At the r2SCAN on r2SCAN+rVV10 geometries level, an O atom (in ClMoO2; bonded to Mo, and to Ga of the surface) of reacted MoO2Cl2 (split into ClMoO2 (on Ga and O) and Cl (on Zn)) on pristine am-InGaZnO4 surface (surface coverage 0.86 nm⁻²) (remark: one small patch, and a learned potential made the glass; other products may be lower) shows a net Bader charge of the oxygen atom in the ground state of -1.02 e, a final-state Bader charge of O, including the core-hole charge of -0.65 e and a Bader electrons gained by the adsorbate upon core-hole creation (overestimates the charge transfer) of 0.35.
At the r2SCAN on r2SCAN+rVV10 geometries level, an O atom (bonded to 2 Si of the surface) of adsorbed atomic O on Si-terminated bare CoSi2(111) surface (outermost trilayer Si-Co-Si) (surface coverage 0.91 nm⁻²) (remark: a bond of the surface opens) shows a net Bader charge of the oxygen atom in the ground state of -1.62 e, a final-state Bader charge of O, including the core-hole charge of -1.02 e and a Bader electrons gained by the adsorbate upon core-hole creation (overestimates the charge transfer) of 0.40.
According to r2SCAN, the vacancy–Cl complex (V_Al–Cl_O) in α-alumina in #167 (charge -2, atom: O with 3 Al at 1.76 to 1.83 Å, 2.1 Å from the defect) has a net Bader charge on O in the ground state of -1.63 e and a Δq_Bader(O) relative to the pristine bulk of 0.04 e.
At the r2SCAN on r2SCAN+rVV10 geometries level, a surface O atom (bonded to C of the adsorbate; 3.5 Å above the adsorbate-free surface's top heavy atom) beside reacted CF2 (split into CO (with O from the slab, on Mg) and 2 × F (on Mg)) on MgO(100) (clean surface) (surface coverage 0.71 nm⁻²) (remark: other products may be lower) shows a net Bader charge of the oxygen atom in the ground state of -1.15 e.
At the r2SCAN level, H at an interstitial site in hexagonal germanium dioxide (q = +1) shows a net atomic charge from Bader analysis for one O atom 1.0 Å from the center of the defect of -1.30 e, a net atomic charge from Bader analysis for one O atom 2.0 Å from the center of the defect of -1.27 e, a mean Bader charge per atom for 2 Ge atoms lying 2.4 Å from the defect center of 2.50 e, a net atomic charge from Bader analysis for one O atom 2.6 Å from the center of the defect of -1.25 e, a net atomic charge from Bader analysis for one O atom 2.7 Å from the center of the defect of -1.25 e and a net atomic charge from Bader analysis for one O atom 2.8 Å from the center of the defect of -1.26 e.
According to r2SCAN, an O atom (bonded to 1 Al at 1.83 Å and 2 W at 2.02 to 2.08 Å; 1.5 Å into the amorphous Al2O3 from the electrode's outer plane) in a stack of amorphous Al2O3 layer contacted on both sides by W(110) (remark: one small model of the interface; the stack has a lower, rebuilt form) has a ground-state net Bader charge on the oxygen atom of -1.41 e and an electron gain on the core-hole atom in bands within about 1 eV of the Fermi level of -0.03.
At the r2SCAN level, substitutional Se on the O site in cubic indium oxide (charge 0, atom: O with 4 In at 2.09 to 2.25 Å, 4.3 Å from the defect) shows a net Bader charge on O in the ground state of -1.27 e and a Δq_Bader(O) relative to the pristine bulk of 0.02 e.
At the r2SCAN level, H at an interstitial site in rutile tin dioxide (q = +1) shows a net atomic charge from Bader analysis for one O atom 1.0 Å from the center of the defect of -1.32 e, a net atomic charge from Bader analysis for one O atom 2.1 Å from the center of the defect of -1.29 e, a mean Bader charge per atom for 2 O atoms lying 2.3 Å from the defect center of -1.29 e, a net atomic charge from Bader analysis for one Sn atom 2.4 Å from the center of the defect of 2.56 e, a mean Bader charge per atom for 2 O atoms lying 2.5 Å from the defect center of -1.28 e and a mean Bader charge per atom for 2 Sn atoms lying 2.6 Å from the defect center of 2.56 e.